Simulation summary

According to r2SCAN meta-GGA, monoclinic O₄PdTe (space group P2₁/c, #14) has an electron m* at 12° relative to [10−1] of 0.46 m0, an electron m* at 11° relative to [101] of 0.78 m0 and an electron effective mass me* along the b direction of 0.93 m0. At the r2SCAN meta-GGA level, orthorhombic CoGa₂IO₈ (space group Cmmm, #65) shows an electron effective mass along a of 0.44 m0, an electron effective mass me* along the b direction of 0.52 m0 and an electron effective mass along the c axis of 0.61 m0. At the r2SCAN meta-GGA level, monoclinic AgO₈P₂Ta (space group C2/m, #12) shows an electron effective mass me* along the b direction of 0.71 m0, an effective mass of conduction electrons along a direction inclined 3° to the reciprocal lattice vector a* of 2.2 m0 and an effective mass of electrons at an angle of 3° to the crystallographic c axis of 9.6 m0. At the r²SCAN+U level, triclinic H₃O₁₆P₄W₂ (space group P1, #1) shows an electron effective mass along a of 0.98 m0. At the r²SCAN+rVV10 level, monoclinic MeCN (space group P2₁/c, #14) shows an effective mass of electrons at an angle of 6° to the crystallographic c axis of 1.2 m0, an electron effective mass me* along the b direction of 2.5 m0 and an effective mass of conduction electrons along a direction inclined 6° to the reciprocal lattice vector a* of 4.9 m0. According to r2SCAN meta-GGA, tetragonal F₄In₂Zn (space group I4/mmm, #139) has an in-plane electron effective mass m*ab of 0.38 m0 and an electron effective mass along the c axis of 0.60 m0. At the r2SCAN meta-GGA level, orthorhombic BeCl₄Li₂ (space group Pnma, #62) shows an electron effective mass me* along the b direction of 0.45 m0, an electron effective mass along a of 0.54 m0 and an electron effective mass along the c axis of 0.56 m0. According to r²SCAN+rVV10, monoclinic ClI₂Sc (space group C2/m, #12) has an electron effective mass me* along the b direction of 2.5 m0, an effective mass of electrons at an angle of 15° to the crystallographic a axis of 3.3 m0 and a me* (15° from c*) of 6.7 m0. According to r2SCAN meta-GGA, triclinic KO₁₂PS₂Sb₂ (space group P-1, #2) has an effective mass of electrons at an angle of 15° to the crystallographic a axis of 0.71 m0, an electron m* at 18° relative to [1−11] of 3.8 m0 and an electron m* at 10° relative to [1−1−1] of 14 m0. According to r2SCAN meta-GGA, orthorhombic B₁₈ClLi₇ (space group Amm2, #38) has an electron effective mass along a of 0.26 m0, an electron effective mass me* along the b direction of 0.43 m0 and an electron effective mass along the c axis of 0.67 m0. According to r²SCAN+rVV10, monoclinic I₄LiNaTl₂ (space group P2/m, #10) has an electron m* at 7° relative to [101] of 0.27 m0, an electron effective mass me* along the b direction of 0.59 m0 and an electron m* at 11° relative to [10−1] of 0.64 m0. At the r²SCAN+rVV10 level, triclinic C₄H₁₂N₆O₃ (space group P-1, #2) shows an effective mass of electrons at an angle of 14° to the crystallographic b axis of 8.6 m0 and an effective mass of electrons at an angle of 15° to the crystallographic a axis of 22 m0. According to r²SCAN+rVV10, Sr4SiAs4 (space group P42/nmc) has an in-plane electron effective mass m*ab of 0.48 m0 and an electron effective mass along the c axis of 2.4 m0. At the r²SCAN+U level, rhombohedral BCAO (space group R-3, #148) shows an in-plane electron effective mass m*ab of 0.40 m0 and an electron effective mass along the c axis of 0.51 m0. According to r2SCAN meta-GGA, Ca2BN2Cl (space group Pnma) has an electron effective mass me* along the b direction of 0.40 m0, an electron effective mass along a of 0.47 m0 and an electron effective mass along the c axis of 0.56 m0. According to r2SCAN meta-GGA, triclinic BaF₈Pu₂ (space group P-1, #2) has an electron effective mass along a of 14 m0. At the r²SCAN+rVV10 level, Cs2GdErTe4 (space group P-3m1) shows an in-plane electron effective mass m*ab of 0.51 m0 and an electron effective mass along the c axis of 0.68 m0. At the r²SCAN+U level, orthorhombic AlBFe₂O₅ (space group Pbam, #55) shows an electron effective mass along the c axis of 1.2 m0, an electron effective mass along a of 1.3 m0 and an electron effective mass me* along the b direction of 3.2 m0. According to r²SCAN+U+rVV10, rhombohedral Br₈Pb₃V (space group R-3m, #166) has an in-plane electron effective mass m*ab of 0.51 m0 and an electron effective mass along the c axis of 23 m0. According to r²SCAN+rVV10, tetragonal CmOI (space group P4/nmm, #129) has an in-plane electron effective mass m*ab of 1.1 m0. According to r2SCAN meta-GGA, monoclinic HLiO₆P₂ (space group C2/c, #15) has an effective mass of electrons at an angle of 9° to the crystallographic c axis of 0.51 m0, an electron effective mass me* along the b direction of 0.60 m0 and an effective mass of conduction electrons along a direction inclined 9° to the reciprocal lattice vector a* of 0.65 m0. According to r2SCAN meta-GGA, triclinic GeSi₁₅ (space group P1, #1) has a me* (8° from c*) of 0.30 m0 and an electron effective mass perpendicular to that direction of 0.26 m0. At the r2SCAN meta-GGA level, Ag3ReCl2F6 (space group C2/m) shows an electron effective mass along a of 3.0 m0 and an electron effective mass me* along the b direction of 11 m0. According to r2SCAN meta-GGA, monoclinic Na₂O₆PtRh₂ (space group C2/m, #12) has an electron effective mass me* along the b direction of 1.2 m0, an effective mass of conduction electrons along a direction inclined 19° to the reciprocal lattice vector a* of 1.2 m0 and an effective mass of electrons at an angle of 19° to the crystallographic c axis of 1.8 m0. According to r2SCAN meta-GGA, monoclinic Mg₂MnS₈Sc₃ (space group C2/m, #12) has an effective mass of conduction electrons along a direction inclined 13° to the reciprocal lattice vector a* of 0.34 m0, an effective mass of electrons at an angle of 13° to the crystallographic c axis of 1.4 m0 and an electron effective mass me* along the b direction of 2.7 m0. According to r2SCAN meta-GGA, orthorhombic BiCa₂Na₃O₆ (space group Fddd, #70) has an electron effective mass along a of 0.52 m0, an electron effective mass along the c axis of 0.54 m0 and an electron effective mass me* along the b direction of 0.59 m0. According to r²SCAN+rVV10, monoclinic AgCaCl₅Zn (space group C2/c, #15) has an electron effective mass me* along the b direction of 0.43 m0, an effective mass of conduction electrons along a direction inclined 5° to the reciprocal lattice vector a* of 0.44 m0 and an effective mass of electrons at an angle of 5° to the crystallographic c axis of 0.54 m0. According to r²SCAN+U, Na2SrMnV2O8 (space group P21/c) has an electron effective mass along the c axis of 5.5 m0 and an electron effective mass me* along the b direction of 9.1 m0. At the r2SCAN meta-GGA level, hexagonal monocalcium aluminate shows an in-plane electron effective mass m*ab of 0.45 m0 and an electron effective mass along the c axis of 0.46 m0. According to r²SCAN+rVV10, RbLiPu2Se4 (space group Cmcm) has an electron effective mass along a of 5.2 m0 and an electron effective mass along the c axis of 31 m0. According to r²SCAN+U, rhombohedral NiO₆Sr₃Zn (space group R-3c, #167) has an in-plane electron effective mass m*ab of 8.8 m0 and an electron effective mass along the c axis of 9.0 m0. At the r²SCAN+U level, orthorhombic nickel metavanadate (space group Amm2, #38) shows an electron effective mass me* along the b direction of 1.9 m0, an electron effective mass along a of 2.2 m0 and an electron effective mass along the c axis of 26 m0.